Computed values

Ge3Sn [Cm]
functional: PET-OMAD-S (machine-learned potential)
V/N: 26 A^3/atom

ordered FeSe0.5Te0.5 [P4/nmm], 2D slab, 3-layer
functional: PBE+D3(BJ)
magnetic moment per atom: 0.9 μ_B/atom